Calculated properties

Fe8Nb3Sc (space group No. 160)
functional: PBEsol+DMFT at 600 K with a fixed double counting
relative DMFT spectral weight of the magnetic ions at the poorer gap edge (taken as 0 for no gap or a gap set by a wide band): 0.00 %

BY5 (space group No. 26)
functional: r2SCAN
density ρ: 4.38 g/cc
ΔE vs. competing phases: 31 meV/atom
cohesion energy: 4.59 eV per atom
N(E_F): 0.77 per eV per atom

InMoO3 (space group No. 161)
functional: r2SCAN
G-modulus: 58 GPa
Young's modulus E: 159 GPa

CoCrP (space group No. 62)
functional: r2SCAN
density ρ: 6.84 g/cc
ΔE vs. competing phases: -125 meV/atom
cohesion energy: 4.42 eV per atom
N(E_F): 0.49 per eV per atom

NiHfTe4 (space group P31m)
functional: r2SCAN+rVV10
mean atomic volume: 26.3 Å^3/atom

CrMn3NaSe5 (space group No. 40)
functional: HSE06
mean atomic volume: 20.4 Å^3/atom

vanadium monoxide (space group No. 57), (010) surface
functional: r2SCAN
specific surface energy: 1.72 J m⁻²

Au2InSe5Y (space group No. 2)
functional: r2SCAN+rVV10
mean atomic volume: 27.6 Å^3/atom

Mn3O8Zn5 (space group No. 6)
functional: r2SCAN+U
density ρ: 5.20 g/cc

Cu3HgS8 (space group No. 12)
functional: r2SCAN+rVV10
total magnetic moment per atom: 0.00 μB/atom

BaCu2S2 (space group I41/amd), light: 405, lifetime: 1, gap: HSE06, bands: semilocal
functional: a photovoltaic cell's simulation (drift-diffusion, with HSE06's gap and AMSET on r2SCAN's bands)
η_PV (405 nm laser illumination): 58.5 %
Voc (405 nm laser): 2.19 V

BiO4W (space group No. 33)
functional: r2SCAN+U
remark: the magnetic order is undecided
maximum local magnetic moment: 0.42 μ_B
magnetisation μ_0M: 0.00 T
ferromagnetic stabilization energy relative to the lowest competing magnetic order: -1 meV per magnetic atom